DFT results

| compound | symmetry | system | functional | remark | result | measured |
|---|---|---|---|---|---|---|
| orthorhombic Se3Sn2Sr | Pmc2_1 | (010) face, 11.0-Å-thick slab | HSE06 | - | electron affinity (EA) 3.56 eV | - |
| RhNi3 | I4/mmm | (100) surface, 7.1 Å film | PBEsol | - | average nearest-neighbor distance 2.453 Å; geometric slab thickness excluding atomic radii 5.332 Å; min. internuclear distance 2.442 Å | - |
| A15 Cr3Pt | Pm-3n | Mn_Pt, 1 out of 8 | r2SCAN+rVV10 | - | average DOS within approximately ±0.4 eV of the Fermi level 1.242 states/eV per atom | - |
| monoclinic CGe4SiSn2 | Pm | - | r2SCAN | - | mean shortest distance from Ge to any other atom 2.329 Å; mean shortest distance from Si to any other atom 1.938 Å | - |
| Al2AsSb | R-3m | - | PBEsol | - | C13 54.02 GPa; C33 127.7 GPa; C44 34.46 GPa; Poisson's ratio νH in the Hill approximation 0.320; aggregate compressional wave velocity VP 4.837 km/s; shear sound speed (polycrystalline) 2.489 km/s | - |
| PdSeI2 | P-1 | (010) surface, 19.0 Å film | r2SCAN | doubtful: it includes the strain energy of another functional's geometry | surface energy γ 0.39 J/m^2 | - |
| CdZnGe2As4 | I-4 | - | PBEsol | - | compression modulus 64 GPa | - |
| Mg5Au3 | I4/mcm | - | HSE06 | - | average DOS within approximately ±0.4 eV of the Fermi level 0.225 states/eV per atom | - |
| tetragonal ordered Mg0.8Zn0.2Rh | P4/mmm | (110) face, 4.3-Å-thick slab | HSE06 | - | average DOS within approximately ±0.2 eV of the Fermi level 0.623 states/eV per atom | - |
| tetragonal AgBaFS | P4/nmm | - | PET-OMat-S (machine-learned potential) | - | average volume per atom 21.7 Å^3/atom | - |
| Mg2Cd2STe3 | Cm | (010) surface, 8.9 Å film | HSE06 | - | ionization potential (IP) 6.19 eV | - |
| rhombohedral MgO6Si2Sn | R3 | sheet, 3-layer | rev-vdW-DF2 | - | calculated Eg (direct) 2.313 eV | - |
| rhombohedral GaHf2Mn3 | R-3m | Hf_Mn[0], 24-atom supercell, referenced to the pure elements | PET-OMat-S (machine-learned potential) | - | formation enthalpy 1.43 eV | - |
| tetragonal Cu2MgZn4 | I4/mmm | (101) face, 7.7-Å-thick slab | PBEsol | - | surface energy γ 1.34 J/m^2 | - |
| triclinic ordered GaAs0.5Sb0.5 | P1 | - | r2SCAN0 | - | calculated largest gap near EF 1.754 eV; calculated gap between the highest occupied and lowest unoccupied levels 1.754 eV | GaAs0.5Sb0.5 (alloy, F-43m): band gap = 0.81 eV |
| orthorhombic La5OSi3 | Fmmm | S_O, 1 out of 4 | r2SCAN | doubtful: the cells may differ in a second way, such as a distortion that only some of them made, so their differences needn't come from the stated change | average DOS within approximately ±0.4 eV of the Fermi level 0.759 states/eV per atom | - |
| Rh2AsSb | P21/c | (001) surface, 11.5 Å film | HSE06 | - | average DOS within approximately ±0.2 eV of the Fermi level 0.418 states/eV per atom | - |
| hexagonal Rh3SiY2 | P6_3/mmc | (10-10) face, 9.5-Å-thick slab | HSE06 | - | calculated energy gap 0.00 eV | - |
| triclinic Au11CuSr | P-1 | V_Au[0] (next to 9 Au and 1 Cu), 26-atom supercell, referenced to the pure elements | PBEsol | - | formation enthalpy 0.87 eV | - |
| tetragonal AlGa6N8Y | P-42m | Al_i[0], 32-atom supercell, referenced to the pure elements | r2SCAN | - | formation enthalpy 3.97 eV | - |
| hexagonal Ga2LaRh3 | P6/mmm | Hg_Ga, 8.33% Hg-doped | SG4 | - | average DOS within approximately ±0.4 eV of the Fermi level 0.535 states/eV per atom | - |
| ZnAs2 | P21/c | Co substituting for Zn (site 1 of 2), 1 in 8 | TASK | - | cell spin magnetic moment 3 Bohr magnetons; maximum local spin moment 2.280 Bohr magnetons | - |
| hexagonal HfN | P6_3/mmc | (11-20) face, 4.7-Å-thick slab | r2SCAN | - | average nearest-neighbor distance 2.117 Å; geometric slab thickness excluding atomic radii 3.170 Å; min. internuclear distance 2.058 Å | - |
| monoclinic Ca3Ni2Sn4 | C2/m | (010) face, 9.1-Å-thick slab | HSE06 | - | average DOS within approximately ±0.2 eV of the Fermi level 0.445 states/eV per atom | - |
| tetragonal CoPt3 | P4/mmm | (110) face, 7.7-Å-thick slab | r2SCAN | - | degree of spin polarisation around EF -23.49 %; maximum local spin moment 2.266 Bohr magnetons | - |
| tetragonal CaCs2I4 | I4/mmm | - | PET-MAD-S 1.6 (machine-learned potential) | - | formation energy per atom -1.97 eV atom⁻¹ | - |
| tetragonal Co5MnZn2 | I4/mmm | (100) face, 10.0-Å-thick slab | HSE06 | - | total magnetic moment per atom 1.58 μ_B/atom | - |
| tetragonal ordered K0.5Na0.5AlGe | P4mm | Si_Ge (site 2 of 2), 25% Si-doped | HSE06 | - | calculated gap between the highest occupied and lowest unoccupied levels 0.000 eV | - |
| Nb2MoVS8 | Pmm2 | neutral S vacancy (next to 1 Mo and 2 Nb), 24-atom cell, from the pure elements | OFR2 | doubtful: it includes the strain energy of another functional's geometry | formation enthalpy 2.96 eV | - |
| SrOs2O6 | P-31m | (10-11) surface, 10.2 Å film | r2SCAN | - | surface energy γ 0.77 J/m^2 | - |
| trigonal C4MoSiW2 | P3m1 | V_C[0] (next to 1 Mo and 3 Si), 32-atom supercell, referenced to the pure elements | MACE-MPA-0 (machine-learned potential) | - | formation enthalpy 1.25 eV | - |
| tetragonal Fe4NiPt4 | I4/mmm | - | HSE06 | doubtful: it includes the strain energy of another functional's geometry | formation energy per atom -0.36 eV atom⁻¹ | - |